Computed values

With r²SCAN, we obtain for Hg1 Se2 Zn1 [Cm, #8] an average nearest-neighbor distance around Zn (CN = 4) of 2.481 Å and an average nearest-neighbor distance around Hg (CN = 4) of 2.656 Å. With PBEsol, we obtain for Cd2 Mg3 O6 Zn1 [Cm, #8] an average nearest-neighbor distance around Zn (CN = 4) of 1.989 Å and an average nearest-neighbor distance around Mg (CN = 4) of 1.981 Å. Calculations on Cd2 Hg2 Mg5 Se10 Zn1 [Pm, #6] with PBEsol yield an average nearest-neighbor distance around Zn (CN = 4) of 2.496 Å and an average nearest-neighbor distance around Mg (CN = 4) of 2.578 Å. With r²SCAN, we obtain for Zn3CdGe2Pb2As8 [C2] an average nearest-neighbor distance around Zn (CN = 4) of 2.460 Å and an average nearest-neighbor distance around Cd (CN = 4) of 2.606 Å. With r²SCAN, we obtain for In4 Mg1 N8 Si2 Zn1 [Amm2, #38] an average nearest-neighbor distance around Zn (CN = 4) of 2.115 Å. With PBEsol, we obtain for Cd6MgZnS8 [Pm] an average nearest-neighbor distance around Zn (CN = 4) of 2.379 Å and an average nearest-neighbor distance around Mg (CN = 4) of 2.475 Å. With HSE06, we obtain for Ba3 Ni1 O6 Zn2 [C2, #5] an average nearest-neighbor distance around Zn (CN = 4) of 1.974 Å and an average nearest-neighbor distance around Ni (CN = 4) of 1.968 Å. With PBEsol, we obtain for As1 Ge2 P3 Zn2 [C2, #5] an average nearest-neighbor distance around Zn (CN = 4) of 2.368 Å. With PBEsol, we obtain for Cl8 K2 Pd1 Zn2 [C2/m, #12] an average nearest-neighbor distance around Zn (CN = 4) of 2.298 Å. Calculations on CdZn5O6 [Cm] with r²SCAN yield an average nearest-neighbor distance around Zn (CN = 4) of 1.987 Å.